HSE06 hybrid DFT gives the (001) surface of Zr8CN2 [C2/m] (4.9 Å film) a calculated band gap of 0.0 eV. HSE06 hybrid DFT gives MoTlOI4 [P1] (remark: not the ground state) a calculated largest Eg near the Fermi energy of 0.875 eV, a calculated gap between the highest occupied and lowest unoccupied levels of 0.875 eV and a max. atomic spin moment ms of 0.496 Bohr magnetons. HSE06 hybrid DFT gives the (001) surface of Ti3SiC [Pnma] (17.6 Å film) a calculated band gap of 0.0 eV. r2SCAN meta-GGA gives a neutral missing francium atom in Fr2NaInBr6 [Fm-3m] (supercell of 30 atoms) a mean outward relaxation of the nearest neighbours around the defect of 0.049 Å and a displacement d_max of the most displaced host atom of 0.081 Å. r2SCAN meta-GGA gives neutral antisite arsenic on the copper sublattice (site 2 of 2) in Zr2Cu2GeSiAs2 [P-4m2] (supercell of 32 atoms) a mean outward relaxation of the nearest neighbours around the defect of 0.101 Å and a displacement d_max of the most displaced host atom of 0.214 Å. HSE06 hybrid DFT gives a Sc3CuO(110) slab [Cmcm] (thickness t = 12.5 Å) (remark: doubtful: it includes the strain energy of another functional's geometry) a surface energy per unit area of 1.4 J/m^2. DFT-LDA gives Ca4Sn2S3O5 [Pm] a CBM effective mass of 0.30 m0. GGA-PBEsol gives carbon on the boron site (next to 4 As) in B4PAs2Sb [R3m] (1 out of 16) a substitutional energy of 2.7 eV. r2SCAN meta-GGA gives molybdenum on the germanium site in Fe13Ge3 [Pm-3m] (1 out of 6) (remark: doubtful) a DOS within ~0.4 eV of EF of 0.613 states/eV per atom, a spin polarization ratio near the Fermi energy of -37.80 %, a net μ_spin per cell of 64.67 Bohr magnetons and a max. atomic spin moment ms of 2.885 Bohr magnetons. AM05 predicts that phosphorus on the germanium site (site 2 of 5) in Ge7C [Pmm2] (P doping level: 14.3%) has a DOS within ~0.4 eV of EF of 0.208 states/eV per atom. HSE06 hybrid DFT gives Tl substituting for Hg in stannite Cu2HgGeTe4 [I-42m] (1 in 4) (remark: doubtful: it includes the strain energy of another functional's geometry) a substitutional energy of 0.6 eV. GGA-PBEsol predicts that K3Pb2Cl8 [P-1] has a volume per atom of 37 Å^3/atom. PET-OMat-S+D3(BJ) (machine-learned potential) predicts that Pt2AgS3 [P-3m1] has an elastic stiffness c44 of 22.99 GPa, a Γ-point frequency of the computational cell's topmost phonon branch of 351.9 cm⁻¹, a νH of 0.342, an aggregate compressional wave velocity VP of 3.571 km/s, an aggregate shear-wave velocity VS of 1.748 km/s and an elastic-constant Debye temperature TD of 223.5 K. GGA-PBEsol gives the (11-20) surface of Co2Pd3Ni2 [R3m] (6.5 Å film) a WF of 4.6 eV. r2SCAN meta-GGA gives iridium on the magnesium site in MgSiO3 ilmenite (1 out of 14) a substitutional energy of 8.7 eV. r2SCAN meta-GGA gives a LaSbP2(010) slab [Cm] (thickness t = 4.0 Å) (remark: doubtful: the cells may differ in a second way, such as a distortion that only some of them made, so their differences needn't come from the stated change) a surface energy per unit area of 0.6 J/m^2.